Within r²SCAN ΔSCF on r²SCAN+rVV10 geometries, an O atom (in CO; bonded to C) of the adsorbed product of the step Ru(dmbd)(CO)3 → Ru(dmbd)(CO)2* + CO* (dmbd = 2,3-dimethylbutadiene) on Ru(0001)-p(2×2)-O (θ = 1/4, hcp sites) (adsorbed at a surface density of 0.99 × 10¹⁴ per cm²) (remark: its lab check passed, but had no case like this; the product may have lower forms) is found to have a core-level O 1s binding energy (from the Fermi level, calibrated to one measured line) of 531.93 eV. Within r²SCAN, a Zn atom (bonded to 4 O; 3.53 Å from the defect) at interstitial H (charge -1; as H on metal; nearest metals In at 1.9 Å, In at 1.9 Å, In at 2.4 Å, Zn at 2.7 Å and In at 3.0 Å) in amorphous In-Ga-Zn oxide (In:Ga:Zn = 10:1:1) (remark: not checked against measurements; a learned potential made the glass; usually not the lowest form at this charge; without the cell's charged background, about 0.2 eV higher per unit of positive charge; with the core hole its sign may differ) is found to have an initial-state Zn 1s binding-energy shift (relative to its element's mean in the defect-free film) of -0.14 eV and an initial-state Zn 1s binding-energy shift (relative to the same atom without the defect) of 0.03 eV. Within harmonic transition-state theory on optB88-vdW//rev-vdW-DF2, the reaction Mo(N(CH3)2)4* → Mo(N(CH3)2)3* + N(CH3)2* on Mo(110) precovered with 11.4 H per nm² (surface cell area 1.75 nm²) (remark: the same calculation in rev-vdW-DF2 missed its lab check on clean surfaces' barriers; may be too fast, as any rise to the separated fragments isn't counted) is found to have a log10 of the forward rate constant in s⁻¹ (200 °C) of 10.7, a log10 of the forward rate constant in s⁻¹ (300 °C) of 11.0, a log10 of the forward rate constant in s⁻¹ (400 °C) of 11.1 and a log10 of the reaction probability per collision from the gas (300 °C, if the layer doesn't block it) of 0.0. Within r²SCAN-D4//PBE0-D3(BJ), the gas-phase reaction Hf(MeCp)(NMe2)3 → Hf(MeCp)H(NMe2)2 + MeN=CH2 (remark: not checked against measurements) is found to have an activation enthalpy at 298 K (one step) of 193.4 kJ/mol. Within r²SCAN+rVV10//rev-vdW-DF2, BC adsorbed on Si-terminated NbSi2(10-12) (remark: the same calculation in rev-vdW-DF2 missed its lab check) is found to have a formation energy (against BH3(g), CH4(g) and H2(g)) of 0.34 eV. Within RPBE//r²SCAN+rVV10, the reaction Zr(OCH3)* + F* + Si(CH3)3(OCH3)(g) → Zr(OCH3)2* + SiF(CH3)3(g) at a top Zr atom (originally bonded to 6 F) on (100) surface of β-ZrF$_{4}$ (1.54 nm² surface cell) (remark: not checked against measurements; a state may be metastable) is found to have a reaction energy of the ligand's uptake of -0.05 eV. Within ωB97M-V//ωB97X-D3(BJ), the gas-phase dissociative ionization e⁻ + NiF(acac) → Ni(acac) + F⁺ + 2 e⁻ (acac: acetylacetonato) (remark: not checked against measurements) is found to have a thermochemical threshold energy at 0 K of 22.06 eV. Within PBEsol ΔSCF on r²SCAN+rVV10 geometries, a C atom (in C3H9HfO3; bonded to 3 H and O; C-O 1.40 Å; one of 2 alike) of reacted Hf(OMe)4 (split into C3H9HfO3 (on O and Si) and CH3O (on Si)) on SiO$_{2}$ (amorphous, dried, strained and exposed Si, free OH: 1.4/nm²) (adsorbed at a surface density of 0.69 × 10¹⁴ per cm²) (remark: not checked against measurements; one small patch, and a learned potential made the glass; the surface is metastable, as it has a lower form; other products may be lower) is found to have a core-level C 1s binding-energy shift (relative to C bonded to 3 H and O in gaseous Hf(OMe)4) of -0.32 eV. Within LC-ωPBE-D3(BJ)/SMD//B3LYP-D4, the aqueous-phase reaction of H$_{3}$PO$_{4}$ with SiF(OH)(OSiH$_{3}$)$_{2}$ to form SiF(OH)(OSiH$_{3}$)(OP(O)(OH)$_{2}$) and SiH$_{3}$(OH) (in pure water, 1 M undissociated molecules, continuum solvation only) (remark: checked against only a few measurements) is found to have a Gibbs energy of reaction at 25 °C of 14.2 kJ/mol. The reaction H(g) + Cl* → HCl(g) (abstraction by a radical) at a surface Si atom on Cl-covered Si$_{0.75}$Ge$_{0.25}$(001)-(2×1) under −1.0% epitaxial strain, commensurate with Si (2.36 nm² surface cell) was studied in rev-vdW-DF2//r²SCAN+rVV10 (remark: not checked against measurements; one random arrangement of the alloy), where its adsorption energy before reaction (negative if bound) equals -0.07 eV, its reaction energy (from the separated reactants to the separated products) equals -0.50 eV, its reaction energy (from the separated reactants to the adsorbed products, before desorption) equals -0.78 eV and its desorption energy of the gaseous product equals 0.28 eV. Within ωB97M-V//ωB97X-D3(BJ), the gas-phase dissociation SiMe2(OSiH3)⁻ → SiMe(OSiH3)⁻ + CH3 (remark: not checked against measurements) is found to have a dissociation energy at 0 K of 3.19 eV. Within scalar-relativistic MP2, the isolated neutral Ca–Pb diatomic system (lowest electronic state found, relative to the separated-atom limit) (remark: not checked against measurements) is found to have an interaction energy (0.45 Å apart) of 3084.0 eV, an interaction energy (0.5 Å apart) of 2254.0 eV, an interaction energy (0.6 Å apart) of 1284.8 eV, an interaction energy (0.7 Å apart) of 754.4 eV, an interaction energy (0.8 Å apart) of 460.1 eV and an interaction energy (0.9 Å apart) of 293.5 eV. Within optB88-vdW on rev-vdW-DF2 geometries, an ordered monolayer of the aminosilane C14H16F17NSi (O-H* + R-SiMe2(NMe2) → O-SiMe2R* + HNMe2, R = 1H,1H,2H,2H-perfluorodecyl) on hydroxylated α-Al$_{2}$O$_{3}$(0001) (15.3 bridging OH/nm²) (coverage 2.56 molecules nm⁻², 2 per surface cell) (remark: not checked against measurements) is found to have a reaction energy per molecule (from the uncoated surface and the gas, negative if favourable) of -1.49 eV. Slip by 1/2[1-11] on (110) in IrAl (Pm-3m) (under 3% compressive strain along the plane's normal, counting the work against that constant stress) was studied in r²SCAN, where its slip vector length equals 2.593 Å. Within ωB97M-V/SMD//B3LYP-D4 with no outer waters, [TaCl$_{5}$(H$_{2}$O)] + Cl⁻ = [TaCl$_{6}$]⁻ + H$_{2}$O in water (remark: this method missed its lab check; the method's mean absolute error on like measurements is 8.1 log units) is found to have a log10 of the binding constant at 25 °C of 11.0 and a standard Gibbs energy of reaction at 25 °C of -63.0 kJ/mol. Within LAK on r²SCAN geometries, an O atom (bonded to 1 In and 3 Zn; 3.13 Å from the defect) at an O vacancy holding one H (charge +1; as H on metal; the missing O was bonded to 1 In and 3 Zn; nearest metals Zn at 1.9 Å, Zn at 2.0 Å, In at 2.3 Å, Zn at 2.4 Å and Zn at 3.1 Å) in amorphous In-Zn-O with In:Zn = 1:3 (remark: such values missed their lab check; a learned potential made the glass) is found to have a quadrupole coupling C_Q of ¹⁷O of -1.30 MHz. Within RPBE//rev-vdW-DF2, N$_{2}$H$_{4}$/Ir(111) (remark: the same calculation in rev-vdW-DF2 missed its lab check on binding energies) is found to have a harmonic free energy of adsorption at 10 Pa (200 °C) of 0.57 eV, a harmonic free energy of adsorption at 10 Pa (300 °C) of 0.83 eV and a harmonic free energy of adsorption at 10 Pa (400 °C) of 1.09 eV. Within LAK on r²SCAN geometries, an O atom (bonded to 1 In and 3 Zn at 1.98 to 2.12 Å) in a-InGaZnO (In:Ga:Zn = 5:1:6) (pristine, quenched model 4) (remark: such values missed their lab check; a learned potential made the glass) is found to have a quadrupole coupling C_Q of ¹⁷O of 2.80 MHz. the reaction Me-amd* → CH3CNCH3* + CH3N* on Al/Sc-terminated Al3Sc(111) (Me-amd: N,N'-dimethylacetamidinate) was studied in optB88-vdW//rev-vdW-DF2 (remark: the same calculation in rev-vdW-DF2 missed its lab check), where its activation barrier from the adsorbed reactant equals 0.33 eV. the F dopant at the O site of amorphous Ga-Zn-O with cation ratio Ga:Zn = 1:5 (O site originally coordinated by Ga (1.84 Å) and three Zn (1.96, 2.06 and 2.15 Å)) was studied in r²SCAN (remark: a learned potential made the glass; not checked against measurements; one site in one model; the ion has left its site, so it's more like an interstitial near a neutral vacancy), where its transition level below conduction band (+1/-1) equals -0.38 eV. A Hf atom (bonded to 5 O at 1.93 to 2.25 Å; 2.4 Å from the defect's centre; 0.5 Å into the amorphous HfO2 from the interface) at an O vacancy with added 2 H (charge +4; 1.2 Å into the amorphous InGaZn4O7 from the interface) in a stack of amorphous InGaZn$_{4}$O$_{7}$ capped with amorphous HfO$_{2}$ was studied in HSE06 ΔSCF (remark: atoms' shifts narrowly missed their lab check; one small model of the interface; includes a wider rearrangement of the stack; the passivant doesn't stay bonded at the defect; the frozen core made Hf's shifts 21% too large in test molecules), where its core-level Hf 4f binding-energy shift (relative to the same atom without the defect) equals 0.81 eV. Within LAK on r²SCAN geometries, an O atom (bonded to 2 In and 2 Zn at 2.01 to 2.18 Å) in amorphous In-Zn-O with In:Zn = 1:1 (pristine, quenched model 3) (remark: such values missed their lab check; a learned potential made the glass) is found to have a quadrupole coupling C_Q of ¹⁷O of 2.61 MHz. Within a collision-limit estimate on r²SCAN-D4//PBE0-D3(BJ), the gas-phase reaction [BaI2]2 → 2 BaI2 (remark: not checked against measurements) is found to have a log10 of an upper bound on the high-pressure rate constant in s⁻¹ (200 °C) of -3.0, a log10 of an upper bound on the high-pressure rate constant in s⁻¹ (300 °C) of 1.1 and a log10 of an upper bound on the high-pressure rate constant in s⁻¹ (400 °C) of 3.9. Within HSE06 on r²SCAN+rVV10 geometries, O-deficient, Mn-doped monoclinic Hf$_{0.5}$Zr$_{0.5}$O$_{2}$ (P21/c), 9.38% of cation sites holding Mn and 4.69% of O sites empty for charge neutrality (zero pressure, one Zr$_{15}$Hf$_{14}$Mn$_{3}$O$_{61}$ SQS) (remark: not checked against measurements) is found to have an energy relative to the polar Pca21 phase of -56.6 meV per formula unit.